LDA run on SnS₂ (space group #166), Ca_Sn (site 2 of 2), 1/12 substitution (remark: doubtful: it includes the strain energy of another functional's geometry) finished: substitution energy = -0.3 eV
PBEsol run on orthorhombic SiS₂ (space group #72), Li_Si, 1/12 substitution (remark: doubtful: it includes the strain energy of another functional's geometry) finished: substitution energy = 2.0 eV
r²SCAN+SOC run on Mg₂RuPt₉ (space group #123), Ag_Pt (site 3 of 4), 1/18 substitution finished: substitution energy = 0.6 eV
HSE06 run on Pd₃Se₂ (space group #146), S_Se, 1/14 substitution finished: substitution energy = 0.3 eV
r²SCAN+rVV10 run on IrAl₃ (space group #136), Fe_Ir, 1/8 substitution finished: substitution energy = 1.5 eV
LDA run on Ga6AlP3As4 (space group Cm), Ti substituting for Ga (site 3 of 6), 1 in 18 (remark: doubtful: it includes the strain energy of another functional's geometry) finished: substitution energy = 0.8 eV
r²SCAN+SOC run on BaMgAg (space group Pnma), Pb substituting for Mg, 1 in 8 (remark: doubtful: it includes the strain energy of another functional's geometry) finished: substitution energy = -1.0 eV
r2SCAN run on Fe6CoGe (space group R-3m), Al substituting for Fe (next to 3 Co, 10 Fe and 1 Ge), 1 in 24 finished: substitution energy = -0.6 eV
PBEsol run on LaNiGe₃ (space group #107), Si_Ge (5-fold site), 1/15 substitution finished: substitution energy = -0.1 eV
HSE06 run on MoSi2-type Cr₂Al, In_Al, 1/9 substitution finished: substitution energy = 1.6 eV
HSE06 run on La₄GeAs₂ (space group #122), Cu_Ge, 1/4 substitution finished: substitution energy = 2.3 eV
SCAN run on ScFeAl₅ (space group #123), Ni_Fe, 1/4 substitution (remark: doubtful: it includes the strain energy of another functional's geometry) finished: substitution energy = -1.2 eV